DFT results

wurtzite-structure Al0.67Sc0.33N with 2.08% of its cation sites occupied by B, 0 GPa, one Al31Sc16BN48 quasirandom supercell, lowest of the unconstrained ferroelectric switching paths found, 48 formula units by r2SCAN+rVV10 (remark: not checked against measurements) → switching barrier 55.1 meV per formula unit